Calculated properties

LaCuSn [P63/mmc], holes / r2SCAN + SOC (remark: The undoped crystal's own electrons and holes change the coefficient by 10 μV/K or more up to 10²⁰ per cm³ at 300 K, up to 10²¹ at 600 K and up to 10²¹ at 900 K, and the second set's often at heavier doping and lower temperature too. Those values, of which some even have their sign reversed, hang on the overlap, and on giving electrons and holes the same relaxation time. r2SCAN can close a real gap. HSE06 gives these bands no gap) / thermoelectric power (TEP) at 600 K with doping of 1e+18 per cubic centimetre: -20 μV K⁻¹ / thermoelectric power (TEP) at 600 K with doping of 1e+19 per cubic centimetre: -20 μV K⁻¹ / thermoelectric power (TEP) at 600 K with doping of 1e+20 per cubic centimetre: -19 μV K⁻¹ / thermoelectric power (TEP) at 600 K with doping of 1e+21 per cubic centimetre: 11 μV K⁻¹